crystal  case  functional  remark  result
2H-WSe2 (space group P63/mmc) with Fe replacing 4.17% of the W atoms (6.7×10²⁰ cm⁻³)  bulk layered structure, periodic neutral dopants, host r2SCAN+rVV10 lattice, Wyckoff site symmetry -6m2, SOC off  LAK on r²SCAN+rVV10 geometries  not checked against measurements; another form is close in energy, and other methods may prefer it  energy of the conduction valley at 0.25 of the way from K to H relative to the band edge (undoped host) 0.263 eV; depth of the valence valley at K below the valence band edge (undoped host) 0.222 eV
2H-MoSe2 (space group P63/mmc) with C replacing 2.08% of the Se atoms (6.7×10²⁰ cm⁻³)  layered bulk, neutral dopants in a periodic supercell, undoped r2SCAN+rVV10 lattice parameters, without SOC  r²SCAN on r²SCAN+rVV10 geometries  not checked against measurements  energy of the conduction valley at 0.25 of the way from K to H relative to the band edge (undoped host) 0.179 eV; change on doping in the energy of the conduction valley at 0.25 of the way from K to H relative to the band edge -0.024 eV; depth of the valence valley at K below the valence band edge (undoped host) 0.322 eV; change on doping in the depth of the valence valley at K below the valence band edge -0.145 eV
2H-WSe2 (P63/mmc) with Ru on 4.17% of the W sites (6.7×10²⁰ cm⁻³)  bulk layered crystal, periodic array of neutral dopants, at the undoped r2SCAN+rVV10 lattice, site symmetry mm2, no spin-orbit coupling  LAK on r²SCAN+rVV10 geometries  not checked against measurements; another form is close in energy, and other methods may prefer it  energy of the conduction valley at 0.25 of the way from K to H relative to the band edge (undoped host) 0.263 eV; change on doping in the energy of the conduction valley at 0.25 of the way from K to H relative to the band edge 0.035 eV; depth of the valence valley at K below the valence band edge (undoped host) 0.222 eV; change on doping in the depth of the valence valley at K below the valence band edge -0.035 eV
2H-WS2 (space group P63/mmc) with Tc replacing 4.17% of the W atoms (7.7×10²⁰ cm⁻³)  3D bulk layered phase, charge-neutral ordered dopants, undoped r2SCAN+rVV10 cell, mm2 dopant site, no spin-orbit  r²SCAN on r²SCAN+rVV10 geometries  not checked against measurements; another form is close in energy, and other methods may prefer it  energy of the conduction valley at 0.25 of the way from K to H relative to the band edge (undoped host) 0.169 eV